| Formula | Symmetry | Case | Theory | Remark | Result |
|---|---|---|---|---|---|
| Au-Cu-Sn compound Au2CuSn4 | C2/m | (001)-oriented surface, d_slab = 5.9 Å | HSE12 | doubtful: it includes the strain energy of another functional's geometry | E_surf 0.5 J m⁻² |
| aluminum orthoniobate | C2/c | - | SevenNet-0 (machine-learned potential) | without LO-TO splitting | ω_max(Γ) 723 1/cm |
| lanthanum gallium telluride La2GaTe | R-3m | - | r2SCAN+SOC | doubtful: it includes the strain energy of another functional's geometry | E_f -1.2 eV/atom |
| titanium ruthenium phosphide TiRuP | P31m | substitutional arsenic impurity at the phosphorus site (As_P) (next to 6 Ru and 3 Ti), sublattice concentration 1/9 | r²SCAN | - | energy of substitution 1.1 eV |
| CoO | P63mc | (10-10) surface, 4.7 Å film | r²SCAN | not the ground state | maximum local spin moment 2.433 μB |
| GdCu2In | - | (110) film, about 9 Å thick, with Hf for the outermost Gd | HSE | - | calculated energy band gap 0.0 eV |
| Fe-Co-Pt-Ni compound Fe2Co2PtNi3 | Pmm2 | neutral interstitial oxygen atom (O_i), 32-atom cell, chemical potentials of the pure elements | r²SCAN | - | E_form -0.3 eV |
| (100) scandium nickel borocarbide surface | I4/mmm | d_slab = 5.0 Å | HSE | - | vacuum work function 4.1 eV |
| scandium manganese germanide ScMnGe | I4/mmm | (001)-oriented surface, d_slab = 6.7 Å | HSE | - | calculated energy band gap 0.0 eV |
| Zr-Ga-Al compound ZrGa2Al | I-4m2 | neutral zirconium-on-aluminum antisite defect (Zr_Al), 36-atom cell, chemical potentials of the pure elements | GGA-PBEsol | - | E_form 1.0 eV |
| anti-ThCr2Si2-type BiLa2O2 | - | substitutional yttrium impurity at the bismuth site (Y_Bi), sublattice concentration 1/5 | AM05 | doubtful: it includes the strain energy of another functional's geometry | energy of substitution 2.3 eV |
| TiV3 | Fm-3m | neutral V vacancy (next to 4 Ti and 4 V), 32-atom cell, V-rich | DFT-LDA | doubtful: it includes the strain energy of another functional's geometry | E_form 1.7 eV |
| braggite (Pt3PdS4) | - | substitutional phosphorus impurity at the sulfur site (P_S), sublattice concentration 1/16 | HSE | doubtful: it includes the strain energy of another functional's geometry | energy of substitution 0.9 eV |
| gold indium tin antimonide Au4In3Sn3Sb2 | Cm | neutral gold vacancy defect (Vac_Au) (next to 5 In and 3 Sb), 36-atom cell, chemical potentials of the pure elements | r²SCAN | - | E_form 0.8 eV |
| barium zinc indium germanide Ba2Zn4InGe3 | P-4m2 | neutral interstitial nitrogen atom (N_i), 30 atoms per supercell | r2SCAN+SOC | - | DOS within ~0.4 eV of EF 0.291 states/eV per atom |
| Ba2CN2BrI | Cm | substitutional oxygen impurity at the nitrogen site (O_N) (site 1 of 2), sublattice concentration 1/8 | sX-LDA | doubtful | net spin magnetisation per cell 0.500 μB; maximum local spin moment 0.017 μB |